Formula	Theory	Remark	Result	experiment
CaSi₂/CdTe(001) metal-semiconductor junction	r2SCAN with HSE06 band edges	this method failed its lab check	Schottky barrier height for electrons -0.04 eV; Schottky barrier height for holes 1.29 eV	-
F-43m YPtSb(110) on C2/m In2Si2O7(010)	r2SCAN+rVV10 with HSE06 band edges	-	valence band offset of the film with respect to the substrate 3.85 eV; conduction band offset of the film with respect to the substrate -0.28 eV	-
Zn0.9375Mg0.0625Te/MgS0.4375Te0.5625 on InP(001)	HSE06 with spin–orbit coupling	-	conduction band offset of the second layer with respect to the first layer -0.182 eV; valence band offset of the first layer with respect to the second layer 0.815 eV; computed bandgap of the first layer 2.009 eV; computed bandgap of the second layer 2.641 eV	-
Mg₂Si(110)/cubic GaN(110) stack	r2SCAN+rVV10 with HSE06 band edges	-	valence band offset of the film with respect to the substrate 2.26 eV; conduction band offset of the film with respect to the substrate -0.21 eV	-
Si₀.₇Mg₀.₃O₁.₇/4H-SiC heterojunction	r2SCAN with hybrid band edges	a learned potential made the glass; this method failed a lab check: barrier for electrons	conduction band offset of the insulator with respect to the semiconductor 2.316 eV	-
NiSi on Ge(001)	r2SCAN with HSE06 band edges	-	Schottky barrier height for electrons 0.58 eV; Schottky barrier height for holes 0.08 eV	-
Al₂O₃/NbNi interface	r2SCAN with HSE06 band edges	a learned potential made the glass; doubtful	Schottky barrier height for holes 4.471 eV	-
hexagonal CdSe(11-20)/MgS(100) stack	r2SCAN+rVV10 with HSE06 band edges	-	valence band offset of the film with respect to the substrate 0.29 eV; conduction band offset of the film with respect to the substrate -2.09 eV	-
interface of InₓAl₁₋ₓP (x = 0.375) with MgS₁₋ₓSeₓ (x = 0.3125), coherently strained to (110)-oriented Ge	HSE06 with spin–orbit coupling	this method failed a lab check: barrier for electrons	conduction band offset of the second layer with respect to the first layer 0.322 eV	-
PoO_x-layered amorphous SiO₂/largely crystalline HfO₂ stack at a cation areal density of 10.9×10¹⁴ cm⁻²	r²SCAN	a learned potential made the glass; this method failed its lab check	thickness increase 4.678 Å; ΔE per cation vs. crystalline oxide 0.000 eV	-
BaNb₂O₆(010)/Cu₂SiSe₃(010) stack	r2SCAN+rVV10 with HSE06 band edges	-	valence band offset of the film with respect to the substrate -3.60 eV; conduction band offset of the film with respect to the substrate -0.67 eV	-
Sc(0001) on an orthorhombic perovskite-type LaInO₃(001) substrate	r2SCAN+rVV10	the interface didn't stay intact	interface spacing -0.53 Å	-
crystalline Ta3HfC4 on amorphous HfO2 with 2 O/nm² between them	r2SCAN with HSE06 band edges	a learned potential made the glass; doubtful	Schottky barrier height for holes 3.105 eV	-
HfRh3 on 4H-SiC(0001)	r²SCAN	-	interface energy per unit area 0.84 J m⁻²	-
Al(111) on a wurtzite-type ZnO(10−10) substrate	r2SCAN+rVV10 with HSE06 band edges	-	Schottky barrier height for electrons -0.36 eV	Al on ZnO: Schottky barrier for electrons = 0 eV (single crystal, nonpolar face, vacuum-cleaved)
Pb(111) on a wurtzite-type GaN(10−10) substrate	r2SCAN+rVV10	this method failed its lab check	work of separation 0.95 J m⁻²; work of adhesion (capped at twice the metal surface energy) 0.93 J m⁻²; contact angle 0 °	-